Formula	Symmetry	Theory	Result
Sc2MnCo3	P63/mmc	r²SCAN	elastic constant (C11) 215 GPa; elastic constant (C12) 106 GPa; elastic constant (C13) 69.2 GPa; elastic constant (C33) 184 GPa; elastic constant (C44) 24.1 GPa
tetragonal Ni5Si3	No. 108	r²SCAN	elastic constant (C11) 273 GPa; elastic constant (C12) 228 GPa; elastic constant (C13) 142 GPa; elastic constant (C33) 169 GPa; elastic constant (C44) 60.3 GPa; elastic constant (C66) 96.6 GPa
FeNi4Ga	C2/m	r²SCAN	elastic constant (C44) 113 GPa; elastic constant (C55) 76.1 GPa; elastic constant (C66) 68.1 GPa; elastic constant (C15) -29.3 GPa; elastic constant (C25) -24.7 GPa; elastic constant (C35) 46.2 GPa
monoclinic SrMg9Al3	No. 12	r²SCAN	elastic constant (C46) 0.3 GPa